DFT results

Crystal; Case; Method; Shortest C-Al distance (adsorbate C, surface Al) [Å]; Shortest O-Al distance (adsorbate O, surface Al) [Å]; max. Al-C bond length (adsorbate) [Å]; Longest C-C bond length in the adsorbate [Å]; Adsorbate Al–O bond length [Å]; Adsorbate C–O bond length [Å]
Al(N(CH3)2)(acac) adsorbed on Al-terminated NiAl(100); acac: acetylacetonate; rev-vdW-DF2; 2.07; 1.83; 2.48; 1.52; 1.83; 1.61